## pristine C54 TiSi2(001), surface Ti atom (bonded to 8 Si, and to Cl of the adsorbate; level with the adsorbate-free surface's top heavy atom) beside intact adsorbed HCl, surface coverage 0.64 nm⁻²
PBEsol ΔSCF on r²SCAN+rVV10 geometries results
remark: its lab check passed, but had no case like this; the thin slab distorts; the surface is metastable, as it has a lower form; its calibration, in a metal, may not carry over; at best metastable, as a reacted form is lower
Ti 2p3/2 XPS peak position on a Fermi-referenced binding-energy scale calibrated with one measured line: 453.85 eV

## bare TiN(100), surface Ti atom (bonded to 5 N, and to C of the adsorbate; 0.1 Å above the adsorbate-free surface's top heavy atom) beside intact adsorbed butanal, coverage 0.86 per nm²
r²SCAN ΔSCF on r²SCAN+rVV10 geometries results
remark: its lab check passed, but had no case like this; its calibration, in a metal, may not carry over
Ti 2p3/2 XPS peak position on a Fermi-referenced binding-energy scale calibrated with one measured line: 455.00 eV